Computed values

When an O atom (bonded to 3 In at 2.06 to 2.12 Å) in amorphous InGaZnO₄ with a low mass density of 4.75 g cm⁻³ (no defects, quench #1) is calculated with HSE06 on r2SCAN geometries (remark: such values missed their lab check; a learned potential made the glass), the nuclear quadrupole coupling constant C_Q of ¹⁷O is 3.91 MHz.
We ran a mean-field microkinetic model on rev-vdW-DF2 (worse than guessing on published processes) on thermal ALD of Rh on Rh(111) from Rh(acac)(cod), then HI, then H2 (doses: 10 Pa for 2 s then 100 Pa for 10 s then 100 Pa for 10 s, with 5 s purges, acac: acetylacetonate, cod: 1,5-cyclooctadiene) (remark: this model missed its lab check; the model has no sink for the precursor's carbon, so any that stays limits growth; no growth of Rh, with solid C favoured; that may be false, as this functional puts deposition too far uphill; not yet steady) and found that its net Rh deposition per ALD cycle at 200 °C is 0.0063 atoms/nm².
We ran r2SCAN ΔSCF on r2SCAN+rVV10 geometries on a surface Zr atom (bonded to 6 O, and to O of the adsorbate; 1.8 Å below the adsorbate-free surface's top heavy atom) beside intact adsorbed MoO2Cl2 on hydroxylated m-ZrO₂(1̄11) slab with 4.5 bridge-bonded OH per nm² of surface (surface coverage 0.75 nm⁻²) (remark: its lab check passed, but had no case like this; a bond of the surface opens; less sure for a transition metal in a compound) and found that its Zr 3d5/2 core-level shift with respect to the substrate line is 0.12 eV, its initial-state contribution to the substrate-referenced zirconium 3d5/2 binding-energy shift is 0.07 eV and its Zr 3d5/2 XPS shift due to final-state effects, measured from the substrate's own peak is 0.05 eV.
We ran scalar-relativistic PBE0 on a pair of neutral N and Mg atoms in vacuum (energies in the center-of-mass system, collision at zero impact parameter, lowest state found) (remark: not checked against measurements) and found that its r_min at 1000 eV is 0.2883 Å and its r_min at 3000 eV is 0.1601 Å.
When the gas-phase dissociative electron attachment e⁻ + Ge(vinyl)2 → Ge(vinyl)⁻ + C2H3 is calculated with B2GP-PLYP-D3(BJ)//ωB97X-D3(BJ) (remark: not checked against measurements), the thermodynamic threshold energy at 0 K is 2.28 eV.
When Si [Fd-3m] (in biaxial tension in (110), equal strains in the plane, free along its normal) is calculated with r²SCAN, the effective elastic constant of the slowest sound wave at a biaxial strain of 14% is 24.7 GPa.
We ran r2SCAN+rVV10//rev-vdW-DF2 on the reaction CO2* → CO* + O* on Si-terminated hexagonal MoSi2(10-11) (remark: the same calculation in rev-vdW-DF2 missed its lab check) and found that its ETS − EIS, with the adsorbed reactant as initial state is 0.44 eV and its transition-state energy relative to the gas-phase reactant is -0.28 eV.
We ran r2SCAN+rVV10 on a free-standing (001) slab of polar orthorhombic (Pca21) ZrO₂ with 6 cation layers (polar axis along c, 1×2 supercell (53 Å²) with 2 OH⁻ adsorbed on the positive surface and 2 H⁺ on the negative surface, 2 Al substituting for Zr and 1 oxygen vacancy, dopants in the outermost cation layer of the negative polar surface) (remark: not checked against measurements; includes a lasting rearrangement of the host; sensitive to the arrangement of H) and found that its doping-induced shift of the vacuum level at the positive polar face relative to that at the negative polar face is -1.02 eV.
When the reaction O(surface) + F2(g) → 2 F(surface) + 1/2 O2(g) on initially clean α-MoO₃(010) surface with 3.1 O atoms per nm² each replaced by 2 F (lateral cell area of 1.29 nm²) is calculated with RPBE//r2SCAN+rVV10 (remark: not checked against measurements; a rebuilt layer, which a real surface needn't reach; the slab may be too thin), the cumulative average reaction energy up to this coverage, starting from zero is -3.41 eV.
We ran PBEsol on r2SCAN+rVV10 geometries on a free-standing (111) film of 2 cation layers cut from rhombohedral (R3) HfO2 (indexed on a 5.1 × 5.1 × 5.1 Å cell, bare, faces named by its polarization as cut) (remark: not checked against measurements) and found that its polymorph energy of the bulk from which the slab was cut, measured from the monoclinic (P21/c) bulk is 192.5 meV per cation.
We ran r2SCAN+rVV10 on wurtzite AlN with 4.17% Si on the cation sublattice and 4.17% C on the anion sublattice (0 GPa, Al₄₆Si₂C₂N₄₆ quasirandom supercell, single configuration) and found that its longitudinal wave velocity along the c axis at constant electric displacement is 11.21 km s⁻¹.
When F* + Si₂H₆* → HF* + SiH₃SiH₂* on Si-terminated TaSi₂(101̄2) is calculated with r2SCAN+rVV10//rev-vdW-DF2 (remark: not checked against measurements; an adsorbate has partly split), the reaction energy relative to isolated adsorbed species, without coadsorbate interactions is 0.94 eV.
We ran scalar-relativistic r2SCAN on a pair of neutral Al and Se atoms in vacuum (most stable electronic state found within the spin-unrestricted approach) and found that its ⟨S²⟩ at 1.2 Å is 0.76, its ⟨S²⟩ at 1.3 Å is 0.76, its ⟨S²⟩ at 1.4 Å is 0.75, its ⟨S²⟩ at 1.5 Å is 0.75, its ⟨S²⟩ at 1.6 Å is 0.76 and its ⟨S²⟩ at 1.8 Å is 0.76.
We ran RPBE on rescaled r2SCAN geometries on O bound to the Si vacancy in orthorhombic iridium monosilicide (IrSi) [Pnma] (2 Si and 1 Ir around the O atom, energy to form the vacancy counted, O₂ gas as the O source, removed Si placed in a pure Si reservoir) (remark: not checked against measurements) and found that its solution energy without ZPE correction is 2.53 eV and its dissolution energy with r2SCAN zero-point correction is 2.56 eV.
We ran a collision-limit estimate on ωB97M-V//PBE0-D3(BJ) on the gas-phase reaction [AlMe2(SMe)]2 → 2 AlMe2(SMe) (remark: not checked against measurements) and found that its log₁₀ of the upper-bound high-pressure-limit rate coefficient in s⁻¹ at 200 °C is 2.1, its log₁₀ of the upper-bound high-pressure-limit rate coefficient in s⁻¹ at 300 °C is 5.4 and its log₁₀ of the upper-bound high-pressure-limit rate coefficient in s⁻¹ at 400 °C is 7.6.
We ran scalar-relativistic Hartree-Fock on a pair of neutral Zn and Xe atoms in vacuum (energies in the center-of-mass system, collision at zero impact parameter, lowest state found) (remark: not checked against measurements) and found that its r_min at 1000 eV is 0.650 Å and its r_min at 3000 eV is 0.4621 Å.